DFT results

crystal & system & functional & remark & isotropic hyperfine constant a of yttrium-89 [MHz] & anisotropic ⁸⁹Y hyperfine parameter b (A∥ = a + 2b) [MHz] \\
\hline
cubic yttrium oxide & Y vacancy defect, charge 0, spin 1/2, on the Y site with 6 O at a mean 2.28 Å, about C2 symmetry, nucleus: Y with 6 O at 2.23 to 2.35 Å, 5.02 Å from the atom with the most spin, mean of 2 alike & r2SCAN on HSE06 geometries & the isotropic part lacks core polarization & -1.12 & -0.27 \\